monoclinic As2Te3 / HSE / calculated widest gap near the Fermi level: 0.766 eV / calculated gap between filled and empty levels: 0.766 eV [experiment: band gap 1.0 eV (298 K)]
hexagonal Mg4IrPtSi2 (11-20) surface [P-6m2, No. 187], d_slab = 6.3 Å / GGA-PBEsol / surface energy: 1.37 J/m²
tetragonal Ti4CSb2 (001) surface [I4/mmm, No. 139], d_slab = 21.0 Å / HSE / density of states within about 0.2 eV of the Fermi level: 0.565 states/eV per atom
monoclinic NaZr2TiF11 [C2/m, No. 12], Cl incorporated on the F sublattice (site 1 of 5), 1 of 22 replaced / r²SCAN / net spin moment of the cell: 4 μB / largest spin moment on one atom: 1.425 μB
tetragonal BaMg2Si2 (100) surface [I4/mmm, No. 139], d_slab = 9.2 Å / r²SCAN / density of states within about 0.2 eV of the Fermi level: 0.304 states/eV per atom
rhombohedral Li6UO6 (10-11) surface [R-3m, No. 166], d_slab = 15.5 Å / HISS+SOC / calculated smallest direct gap: 4.764 eV
orthorhombic Sc3SeS2 (100) surface [Immm, No. 71], d_slab = 3.7 Å / PET-OMat-S (machine-learned potential) / surface energy: 0.87 J/m²
Ni2PdCd4 [I4/mmm] / r²SCAN / calculated band gap: 0.00 eV
Zr5Al3N [P63/mcm], C substituting for N, 1 in 4 / DFT-LDA (remark: doubtful: it includes the strain energy of another functional's geometry) / substitution energy: 2.88 eV
tetragonal Ba3Ta2O7 [I4/mmm, No. 139], neutral O monovacancy (site 3 of 3), 24-site supercell, all Δμ = 0 relative to the elemental phases / TM (remark: doubtful: it includes the strain energy of another functional's geometry) / formation energy: 6.51 eV
Ca2Pd2Bi, slab cut parallel to the (100) plane, with a thickness of about 8 Å, orientation given in the ordered crystal's own axes / HSE / work function: 2.78 eV
Pb7Se3Te4 [Cm], neutral Te-on-Pb antisite (site 7 of 7), 42-atom cell, from the pure elements / GGA-PBEsol (remark: doubtful) / formation energy: 1.90 eV
akimotoite (MgSiO3), Re incorporated on the Mg sublattice, 1 of 14 replaced / r²SCAN / net spin moment of the cell: 1 μB
orthorhombic Ti4N [Cmmm, No. 65], neutral Ti monovacancy (15-fold site), 30-atom simulation cell, Ti-rich chemical potentials / GGA-PBEsol / formation energy: 4.03 eV
W3TeO12 [R-3] / GGA-PBEsol / onset of strong absorption (10 per μm): 2.521 eV / reflectance at 589 nm: 28.83 % / refractive index at 589 nm: 3.319 / extinction coefficient at 589 nm: 0.031 / refractive index at 193 nm: 0.980 / extinction coefficient at 193 nm: 0.979
double perovskite Ba2LuIrO6, neutral Lu-on-Ba antisite, 30-site supercell, all Δμ = 0 relative to the elemental phases / r²SCAN (remark: doubtful) / formation energy: -0.17 eV
CdZn2STeSe [Cm] / GGA-PBEsol / energy of mixing from CdZn2STe2 and CdZn2SSe2 in the P3m1 structure: 5.951 meV/atom
monoclinic La2Cr2C3 [C2/m, No. 12], neutral interstitial H, 28-site supercell / GGA-PBEsol / density of states within about 0.4 eV of the Fermi level: 0.663 states/eV per atom
Sr2Ag2ZrS5 [C2/m], (010) surface, 7.7 Å film / HSE / electron affinity: 3.15 eV
monoclinic Ge3BiGaTe6 [Cm, No. 8], neutral Te monovacancy (site 5 of 6), 33-site supercell / HSE / density of states within about 0.4 eV of the Fermi level: 0.275 states/eV per atom
tetragonal LaTa2Ir2 [I4/mmm, No. 139] / r²SCAN+SOC / density of states within about 0.4 eV of the Fermi level: 0.590 states/eV per atom
tetragonal Sr2Ca2Mg [I4/mmm, No. 139] / GGA-PBEsol / elastic constant C33: 16.95 GPa / elastic constant C44: 14.99 GPa / Poisson's ratio (Hill average): 0.331 / longitudinal speed of sound in a polycrystal: 3.360 km/s / transverse speed of sound in a polycrystal: 1.687 km/s / elastic Debye temperature: 163.7 K
tetragonal PdCuIn4 [P4/mmm, No. 123] / GGA-PBEsol (remark: doubtful) / density of states within about 0.4 eV of the Fermi level: 0.357 states/eV per atom / shear modulus (Hill average): 32.74 GPa / Young's modulus (Hill average): 86.41 GPa / Poisson's ratio (Hill average): 0.320 / longitudinal speed of sound in a polycrystal: 3.854 km/s / transverse speed of sound in a polycrystal: 1.983 km/s
tetragonal TaCuAl2 [P4/mmm, No. 123], neutral Al-on-Cu antisite, 32-site supercell, all Δμ = 0 relative to the elemental phases / DFT-LDA (remark: doubtful: it includes the strain energy of another functional's geometry) / formation energy: 0.05 eV